DFT results

TaNbN2Cl2 (Pmmn, orthorhombic) | r2SCAN+rVV10 | net magnetic moment μ: 0.00 μB/atom
Pb2SI2 (R-3m, rhombohedral) | r2SCAN+rVV10 | net magnetic moment μ: 0.00 μB/atom
TlPb2SbS4 (Cm, monoclinic) | r²SCAN | net magnetic moment μ: 0.00 μB/atom
Pb3GeBr8 (R-3m, rhombohedral) | vdW-DF3-opt2 | net magnetic moment μ: 0.00 μB/atom
HNO3 (Cmc21, orthorhombic) | r2SCAN+rVV10 | net magnetic moment μ: 0.00 μB/atom
Nb2B2C (P63/mmc, hexagonal) | r2SCAN+rVV10 | net magnetic moment μ: 0.00 μB/atom
CdNiO3 (R-3, rhombohedral) | GGA-PBE | net magnetic moment μ: 0.00 μB/atom
LiSi6As3 (Cc, monoclinic) | r²SCAN | net magnetic moment μ: 0.00 μB/atom
Pr2PtSi3 (P6/mmm) | r2SCAN+rVV10 (remark: 4f moments left out) | net magnetic moment μ: 0.00 μB/atom
CdSiN2 (Pmc21, orthorhombic) | HSE | net magnetic moment μ: 0.00 μB/atom
LiMg4Sb3 (R-3m, rhombohedral) | r2SCAN+rVV10 | net magnetic moment μ: 0.00 μB/atom
Ba3PbCl8 (Pm-3m, cubic) | r2SCAN+rVV10 | net magnetic moment μ: 0.00 μB/atom
Y2TcRuSi2 (Pmn21, orthorhombic) | r²SCAN (remark: the magnetic order is undecided) | net magnetic moment μ: 0.00 μB/atom
Y2O2(SO4) (C2/c, monoclinic) | r2SCAN+D4 | net magnetic moment μ: 0.00 μB/atom
KCuH2 (C2/c, monoclinic) | r²SCAN | net magnetic moment μ: 0.00 μB/atom
Cs2SnI2Cl2 (Fmm2, orthorhombic) | r2SCAN+rVV10 | net magnetic moment μ: 0.00 μB/atom